Calculated properties

4H-carborundum in P6<sub>3</sub>mc, substitutional Ru impurity at the C site, 4H polytype, quasi-cubic (k) C site, neutral, 1e20 defects/cm³, averaged over directions; r2SCAN + T-matrix and Boltzmann transport (remark: this method missed its lab check); loss of lattice thermal conductivity (LTC) at room temperature 63 %; extra thermal resistivity at room temperature 4.1 m K/kW